Relaxed structures from a DFT study of XeF2 adsorbed on bare bixbyite In2O3(111)

They can include metastable forms and reference structures, such as a clean host or a free molecule. Learned potentials proposed many of the starting structures, and made any amorphous part.

A slab (F2In48O72Xe), relaxed in r2SCAN+rVV10 with the first 40 atoms held:
123
Lattice="14.3236 0 0 -7.1618 12.4046 0 0 0 29" pbc="T T F"
O -0.072 6.263 5
O 1.769 9.211 5
O -1.705 9.331 5
O 3.417 6.011 5.369
O -3.668 6.436 5.37
O 0.243 12.359 5.369
O 10.505 0.03 5.508
O 8.788 2.981 5.468
O 1.933 3.287 5.507
O 5.347 3.3 5.468
O 7.343 6.12 5.468
O 9.039 9.083 5.508
In -0.003 8.268 5.784
In 6.966 1.944 5.857
In 9.152 5.06 5.857
In 5.36 5.396 5.857
In -1.804 5.543 5.966
In 3.259 8.071 5.965
In -1.462 11.191 5.966
In 10.611 2.016 6.104
In 3.6 2.203 6.105
In 1.517 5.307 6.093
In 7.268 8.181 6.105
In -3.327 8.433 6.094
In 1.802 11.065 6.093
In 0.326 2.225 6.333
In -5.4 11.005 6.333
In 5.066 11.575 6.333
O 1.904 0.682 6.372
O 12.775 1.308 6.37
O 6.798 10.41 6.373
O 5.116 0.781 6.595
O 11.085 4.04 6.595
O 5.277 7.579 6.595
O -0.346 4.232 6.854
O 3.665 9.989 6.854
O -3.326 10.585 6.854
O 1.596 7.308 7.069
O -1.633 7.364 7.07
O 0.03 10.133 7.069
O 7.215 2.201 7.959
O 5.45 5.051 7.96
O 8.806 5.155 7.957
O 10.518 1.814 8.233
O 3.47 2.387 8.235
O 7.491 8.199 8.232
O 1.928 4.868 8.376
O -3.915 8.296 8.37
O 1.974 11.644 8.362
O 0.302 1.984 8.471
O -5.596 11.139 8.466
O 5.284 11.678 8.466
In 2.044 0.826 8.828
In 5.347 1.29 8.757
In 12.575 1.352 8.849
In 10.528 3.987 8.754
In 5.602 7.119 8.753
In 6.853 10.215 8.816
In -0.005 4.131 8.977
In 7.159 4.135 8.974
In -3.582 10.337 8.974
In 3.577 10.339 8.967
In 1.736 6.912 9.12
In -2.05 7.443 9.119
In 0.305 10.458 9.118
In 8.714 1.146 9.186
In 3.788 4.282 9.199
In 8.972 6.977 9.192
O -0.313 6.279 9.485
O 1.877 8.995 9.486
O -1.571 9.532 9.479
O -1.938 3.396 9.588
O 5.183 9.024 9.57
O -3.256 12.378 9.58
O 6.823 0.064 9.712
O 10.85 5.882 9.713
O 3.8 6.458 9.722
O 5.509 3.119 9.991
O 8.866 3.228 9.987
O 7.1 6.071 9.989
O 1.625 0.905 10.878
O 12.695 0.943 10.902
O 7.132 10.539 10.866
O 0.336 4.033 11.099
O -3.839 10.089 11.095
O 3.513 10.679 11.073
O 9.037 0.703 11.318
O 3.231 4.231 11.36
O 9.201 7.487 11.352
In -0.33 6.041 11.619
O 1.543 6.971 11.593
O -1.908 7.585 11.583
In 2.095 9.121 11.623
In -1.765 9.669 11.613
O 0.357 10.267 11.563
In 7.067 0.082 11.848
In 10.719 6.064 11.843
In 3.699 6.261 11.85
In 5.362 9.598 11.813
In -1.539 2.949 11.863
In -3.837 12.241 11.854
In 11.015 0.17 12.031
In 1.793 2.726 11.984
In 8.621 9.482 11.978
In 8.959 2.869 12.087
In 5.165 3.209 12.092
In 7.353 6.322 12.089
In 7.156 12.403 12.146
O -1.94 4.977 12.443
O -1.879 11.592 12.44
O 6.974 2.149 12.481
O 8.971 4.969 12.482
O 5.525 5.294 12.484
O 3.812 8.253 12.47
O 3.658 1.834 12.581
O 10.892 2.247 12.608
O 6.911 8.315 12.577
O -5.465 11.342 12.944
O 0.06 1.999 12.951
O 5.411 11.432 12.959
F 2.668 11.562 13.81
Xe 3.765 10.781 15.418
F 4.632 10.028 17.016

A slab (F2In48O72Xe), relaxed in r2SCAN+rVV10 with the first 40 atoms held:
123
Lattice="14.3236 0 0 -7.1618 12.4046 0 0 0 29" pbc="T T F"
O -0.072 6.263 5
O 1.769 9.211 5
O -1.705 9.331 5
O 3.417 6.011 5.369
O -3.668 6.436 5.37
O 0.243 12.359 5.369
O 10.505 0.03 5.508
O 8.788 2.981 5.468
O 1.933 3.287 5.507
O 5.347 3.3 5.468
O 7.343 6.12 5.468
O 9.039 9.083 5.508
In -0.003 8.268 5.784
In 6.966 1.944 5.857
In 9.152 5.06 5.857
In 5.36 5.396 5.857
In -1.804 5.543 5.966
In 3.259 8.071 5.965
In -1.462 11.191 5.966
In 10.611 2.016 6.104
In 3.6 2.203 6.105
In 1.517 5.307 6.093
In 7.268 8.181 6.105
In -3.327 8.433 6.094
In 1.802 11.065 6.093
In 0.326 2.225 6.333
In -5.4 11.005 6.333
In 5.066 11.575 6.333
O 1.904 0.682 6.372
O 12.775 1.308 6.37
O 6.798 10.41 6.373
O 5.116 0.781 6.595
O 11.085 4.04 6.595
O 5.277 7.579 6.595
O -0.346 4.232 6.854
O 3.665 9.989 6.854
O -3.326 10.585 6.854
O 1.596 7.308 7.069
O -1.633 7.364 7.07
O 0.03 10.133 7.069
O 7.22 2.197 7.958
O 5.455 5.051 7.959
O 8.803 5.148 7.956
O 10.517 1.81 8.233
O 3.473 2.389 8.232
O 7.49 8.203 8.235
O 1.934 4.865 8.367
O -3.911 8.292 8.363
O 1.973 11.636 8.375
O 0.307 1.987 8.465
O -5.598 11.141 8.465
O 5.28 11.677 8.47
In 2.044 0.826 8.813
In 5.353 1.295 8.75
In 12.581 1.357 8.831
In 10.528 3.984 8.754
In 5.605 7.126 8.755
In 6.854 10.219 8.834
In -0.001 4.131 8.971
In 7.161 4.134 8.974
In -3.574 10.333 8.965
In 3.574 10.333 8.978
In 1.738 6.908 9.117
In -2.045 7.446 9.128
In 0.292 10.449 9.124
In 8.717 1.139 9.193
In 3.793 4.282 9.191
In 8.975 6.975 9.187
O -0.305 6.269 9.468
O 1.866 8.995 9.492
O -1.575 9.541 9.508
O -1.934 3.396 9.58
O 5.183 9.031 9.584
O -3.252 12.386 9.563
O 6.829 0.064 9.713
O 10.843 5.873 9.706
O 3.802 6.457 9.713
O 5.513 3.115 9.988
O 8.864 3.212 9.988
O 7.102 6.07 9.988
O 1.624 0.905 10.867
O 12.727 0.954 10.881
O 7.139 10.537 10.888
O 0.343 4.027 11.092
O -3.857 10.11 11.062
O 3.49 10.678 11.101
O 9.206 7.485 11.344
O 9.042 0.683 11.353
O 3.238 4.226 11.352
O -1.911 7.555 11.506
In -0.33 6.034 11.604
O 1.544 6.954 11.582
In 2.079 9.098 11.627
O 0.334 10.247 11.628
In -1.814 9.645 11.676
In 7.053 0.076 11.839
In 10.728 6.066 11.838
In 3.708 6.252 11.842
In -3.838 12.254 11.793
In -1.521 2.955 11.856
In 5.36 9.601 11.857
In 11.062 0.19 11.982
In 1.799 2.726 11.982
In 8.642 9.475 11.982
In 8.96 2.869 12.089
In 5.169 3.207 12.089
In 7.361 6.325 12.087
In -7.158 12.397 12.161
O -1.933 4.973 12.445
O 3.813 8.237 12.443
O -1.896 11.618 12.439
O 6.976 2.143 12.483
O 8.978 4.967 12.478
O 5.535 5.288 12.478
O 3.66 1.83 12.583
O 10.902 2.249 12.582
O 6.928 8.316 12.59
O 0.072 1.995 12.949
O -5.434 11.343 12.961
O 5.395 11.456 12.95
F -2.961 9.239 13.735
Xe -3.212 10.657 15.257
F -3.42 11.898 16.764

A slab (F2In48O72Xe), relaxed in r2SCAN+rVV10 with the first 40 atoms held:
123
Lattice="14.3236 0 0 -7.1618 12.4046 0 0 0 29" pbc="T T F"
O -0.072 6.263 5
O 1.769 9.211 5
O -1.705 9.331 5
O 3.417 6.011 5.369
O -3.668 6.436 5.37
O 0.243 12.359 5.369
O 10.505 0.03 5.508
O 8.788 2.981 5.468
O 1.933 3.287 5.507
O 5.347 3.3 5.468
O 7.343 6.12 5.468
O 9.039 9.083 5.508
In -0.003 8.268 5.784
In 6.966 1.944 5.857
In 9.152 5.06 5.857
In 5.36 5.396 5.857
In -1.804 5.543 5.966
In 3.259 8.071 5.965
In -1.462 11.191 5.966
In 10.611 2.016 6.104
In 3.6 2.203 6.105
In 1.517 5.307 6.093
In 7.268 8.181 6.105
In -3.327 8.433 6.094
In 1.802 11.065 6.093
In 0.326 2.225 6.333
In -5.4 11.005 6.333
In 5.066 11.575 6.333
O 1.904 0.682 6.372
O 12.775 1.308 6.37
O 6.798 10.41 6.373
O 5.116 0.781 6.595
O 11.085 4.04 6.595
O 5.277 7.579 6.595
O -0.346 4.232 6.854
O 3.665 9.989 6.854
O -3.326 10.585 6.854
O 1.596 7.308 7.069
O -1.633 7.364 7.07
O 0.03 10.133 7.069
O 7.218 2.196 7.959
O 5.449 5.048 7.957
O 8.804 5.147 7.958
O 10.517 1.812 8.234
O 3.471 2.386 8.233
O 7.487 8.2 8.232
O 1.928 4.866 8.37
O -3.915 8.296 8.363
O 1.978 11.642 8.373
O 0.309 1.988 8.467
O -5.597 11.14 8.467
O 5.285 11.676 8.47
In 2.047 0.825 8.822
In 5.35 1.29 8.754
In 12.582 1.358 8.828
In 10.529 3.986 8.756
In 5.6 7.123 8.754
In 6.857 10.214 8.84
In -0.004 4.134 8.975
In 7.156 4.132 8.975
In -3.583 10.335 8.973
In 3.581 10.335 8.976
In 1.735 6.909 9.118
In -2.053 7.443 9.118
In 0.305 10.454 9.12
In 8.717 1.142 9.195
In 3.789 4.281 9.191
In 8.969 6.972 9.18
O -0.314 6.281 9.481
O 1.876 8.994 9.484
O -1.57 9.534 9.486
O -1.934 3.396 9.58
O 5.183 9.028 9.584
O -3.251 12.379 9.575
O 6.829 0.064 9.716
O 10.854 5.878 9.71
O 3.798 6.455 9.713
O 5.51 3.113 9.989
O 8.865 3.215 9.99
O 7.087 6.063 9.985
O 1.629 0.906 10.872
O 12.72 0.955 10.878
O 7.147 10.524 10.892
O 0.338 4.037 11.096
O -3.841 10.102 11.089
O 3.497 10.681 11.099
O 9.185 7.473 11.304
O 9.042 0.686 11.357
O 3.233 4.226 11.351
In -0.337 6.044 11.615
O 1.54 6.96 11.583
O -1.916 7.586 11.572
In 2.09 9.098 11.618
In -1.777 9.666 11.624
O 0.355 10.26 11.587
In 7.051 0.083 11.845
In 10.711 6.082 11.845
In 3.706 6.252 11.842
In -3.838 12.246 11.842
In -1.527 2.963 11.854
In 5.367 9.598 11.857
In 11.062 0.191 11.987
In 1.796 2.727 11.981
In 8.657 9.454 12.004
In 8.959 2.873 12.091
In 5.166 3.209 12.09
In 7.353 6.328 12.084
In 7.159 12.403 12.142
O -1.947 4.983 12.437
O 3.814 8.237 12.444
O 6.974 2.146 12.482
O 8.97 4.97 12.481
O 5.529 5.288 12.483
O -1.887 11.591 12.452
O 3.66 1.834 12.584
O 10.901 2.252 12.584
O 6.917 8.312 12.609
O 0.064 2.003 12.944
O -5.466 11.368 12.96
O 5.397 11.456 12.953
F -4.581 8.807 13.958
Xe -5.343 9.816 15.627
F -6.01 10.636 17.287

A slab (F2In48O72Xe), relaxed in r2SCAN+rVV10 with the first 40 atoms held:
123
Lattice="14.3236 0 0 -7.1618 12.4046 0 0 0 29" pbc="T T F"
O -0.072 6.263 5
O 1.769 9.211 5
O -1.705 9.331 5
O 3.417 6.011 5.369
O -3.668 6.436 5.37
O 0.243 12.359 5.369
O 10.505 0.03 5.508
O 8.788 2.981 5.468
O 1.933 3.287 5.507
O 5.347 3.3 5.468
O 7.343 6.12 5.468
O 9.039 9.083 5.508
In -0.003 8.268 5.784
In 6.966 1.944 5.857
In 9.152 5.06 5.857
In 5.36 5.396 5.857
In -1.804 5.543 5.966
In 3.259 8.071 5.965
In -1.462 11.191 5.966
In 10.611 2.016 6.104
In 3.6 2.203 6.105
In 1.517 5.307 6.093
In 7.268 8.181 6.105
In -3.327 8.433 6.094
In 1.802 11.065 6.093
In 0.326 2.225 6.333
In -5.4 11.005 6.333
In 5.066 11.575 6.333
O 1.904 0.682 6.372
O 12.775 1.308 6.37
O 6.798 10.41 6.373
O 5.116 0.781 6.595
O 11.085 4.04 6.595
O 5.277 7.579 6.595
O -0.346 4.232 6.854
O 3.665 9.989 6.854
O -3.326 10.585 6.854
O 1.596 7.308 7.069
O -1.633 7.364 7.07
O 0.03 10.133 7.069
O 7.219 2.194 7.96
O 5.451 5.049 7.957
O 8.805 5.147 7.958
O 10.516 1.812 8.234
O 3.472 2.388 8.232
O 7.489 8.201 8.234
O 1.93 4.866 8.37
O -3.914 8.293 8.362
O 1.977 11.64 8.376
O 0.307 1.988 8.466
O -5.598 11.142 8.466
O 5.286 11.675 8.471
In 2.046 0.828 8.816
In 5.352 1.292 8.752
In 12.581 1.357 8.828
In 10.528 3.986 8.757
In 5.602 7.124 8.755
In 6.86 10.215 8.848
In -0.004 4.134 8.973
In 7.158 4.132 8.974
In -3.585 10.333 8.967
In 3.582 10.334 8.977
In 1.736 6.908 9.118
In -2.052 7.44 9.119
In 0.303 10.452 9.12
In 8.717 1.139 9.198
In 3.791 4.282 9.191
In 8.97 6.973 9.186
O -0.312 6.278 9.479
O 1.875 8.993 9.485
O -1.571 9.533 9.485
O -1.935 3.396 9.58
O 5.185 9.029 9.587
O -3.249 12.382 9.571
O 6.826 0.062 9.721
O 10.852 5.877 9.712
O 3.8 6.455 9.713
O 5.511 3.114 9.989
O 8.863 3.212 9.991
O 7.09 6.064 9.986
O 1.626 0.907 10.866
O 12.722 0.955 10.878
O 7.154 10.523 10.9
O 0.339 4.035 11.095
O -3.848 10.107 11.073
O 3.496 10.679 11.099
O 9.191 7.474 11.317
O 9.039 0.682 11.36
O 3.234 4.225 11.352
In -0.334 6.041 11.613
O 1.542 6.959 11.583
O -1.913 7.58 11.562
In 2.091 9.098 11.618
In -1.79 9.659 11.623
O 0.348 10.256 11.591
In 7.047 0.073 11.849
In 10.714 6.079 11.848
In 3.708 6.251 11.843
In -3.836 12.25 11.814
In -1.525 2.961 11.854
In 5.372 9.598 11.862
In 11.061 0.19 11.984
In 1.797 2.725 11.979
In 8.663 9.455 12.029
In 8.957 2.869 12.092
In 5.167 3.207 12.089
In 7.355 6.325 12.087
In 7.161 12.401 12.146
O -1.943 4.982 12.44
O 3.817 8.236 12.442
O 6.971 2.138 12.483
O 8.971 4.965 12.481
O 5.53 5.285 12.482
O -1.896 11.579 12.47
O 3.662 1.829 12.577
O 10.902 2.251 12.581
O 6.927 8.309 12.607
O 0.067 2.001 12.944
O -5.45 11.374 12.959
O 5.396 11.457 12.95
F -4.189 8.932 13.809
Xe -4.061 10.264 15.424
F -3.839 11.382 17.03

A slab (F2In48O72Xe), relaxed in r2SCAN+rVV10 with the first 40 atoms held:
123
Lattice="14.3236 0 0 -7.1618 12.4046 0 0 0 29" pbc="T T F"
O -0.072 6.263 5
O 1.769 9.211 5
O -1.705 9.331 5
O 3.417 6.011 5.369
O -3.668 6.436 5.37
O 0.243 12.359 5.369
O 10.505 0.03 5.508
O 8.788 2.981 5.468
O 1.933 3.287 5.507
O 5.347 3.3 5.468
O 7.343 6.12 5.468
O 9.039 9.083 5.508
In -0.003 8.268 5.784
In 6.966 1.944 5.857
In 9.152 5.06 5.857
In 5.36 5.396 5.857
In -1.804 5.543 5.966
In 3.259 8.071 5.965
In -1.462 11.191 5.966
In 10.611 2.016 6.104
In 3.6 2.203 6.105
In 1.517 5.307 6.093
In 7.268 8.181 6.105
In -3.327 8.433 6.094
In 1.802 11.065 6.093
In 0.326 2.225 6.333
In -5.4 11.005 6.333
In 5.066 11.575 6.333
O 1.904 0.682 6.372
O 12.775 1.308 6.37
O 6.798 10.41 6.373
O 5.116 0.781 6.595
O 11.085 4.04 6.595
O 5.277 7.579 6.595
O -0.346 4.232 6.854
O 3.665 9.989 6.854
O -3.326 10.585 6.854
O 1.596 7.308 7.069
O -1.633 7.364 7.07
O 0.03 10.133 7.069
O 7.208 2.213 7.953
O 5.447 5.043 7.956
O 8.805 5.152 7.954
O 10.52 1.81 8.234
O 3.465 2.396 8.23
O 7.503 8.191 8.224
O 1.972 11.644 8.349
O 1.915 4.887 8.389
O -3.916 8.293 8.367
O 0.284 1.976 8.48
O -5.597 11.139 8.469
O 5.298 11.675 8.456
In 5.607 7.093 8.737
In 2.047 0.832 8.802
In 5.341 1.296 8.759
In 10.529 3.978 8.756
In 6.857 10.208 8.782
In 12.561 1.328 8.892
In 3.575 10.329 8.943
In -0.011 4.133 8.988
In 7.156 4.135 8.976
In -3.578 10.335 8.968
In -2.049 7.438 9.119
In 0.307 10.447 9.131
In 8.697 1.147 9.16
In 3.773 4.293 9.201
In 1.733 6.959 9.151
In 8.977 6.968 9.185
O -0.312 6.282 9.5
O 5.207 8.999 9.517
O -1.587 9.523 9.468
O 12.379 3.362 9.623
O 1.912 9.031 9.56
O -3.268 12.38 9.575
O 6.805 0.067 9.693
O 10.854 5.873 9.71
O 3.798 6.461 9.718
O 5.495 3.128 9.989
O 8.864 3.238 9.982
O 7.103 6.07 9.986
O 1.635 0.933 10.852
O 7.1 10.549 10.861
O 12.628 0.871 10.972
O 3.69 10.709 11.002
O 0.32 4.03 11.113
O -3.852 10.098 11.09
O 8.999 0.724 11.262
O 9.196 7.486 11.346
O 3.216 4.243 11.364
O 0.314 10.291 11.476
In -0.319 6.051 11.641
O 1.531 7.024 11.629
O -1.923 7.581 11.59
In -1.775 9.664 11.605
In 5.38 9.497 11.696
In 7.059 0.07 11.844
In 10.718 6.064 11.842
In 3.644 6.286 11.848
In 2.141 9.328 11.772
In -3.83 12.254 11.845
In -1.579 2.928 11.888
In 0.03 0.032 12.037
In 1.785 2.747 11.989
In 8.626 9.484 11.965
In 10.868 0.115 12.099
In 8.935 2.867 12.081
In 5.153 3.227 12.091
In 7.346 6.311 12.086
O -1.949 4.964 12.438
O 3.831 8.273 12.439
O -1.895 11.588 12.438
O 6.954 2.148 12.47
O 8.968 4.966 12.476
O 5.503 5.317 12.467
O 3.643 1.844 12.577
O 6.925 8.322 12.575
O 10.851 2.196 12.651
O 0.044 1.977 12.937
O -5.498 11.359 12.917
O 5.451 11.391 13.058
F 2.44 11.109 13.241
Xe 5.523 11.01 15.119
F 5.592 10.636 17.105
